crystal	symmetry	functional	remark	formation energy referenced to the F-43m phases of ZrCoBi and ZrCoSb [meV per atom]
Zr4Co4BiSb3	P-43m	PBE	doubtful: it includes the strain energy of another functional's geometry	2.898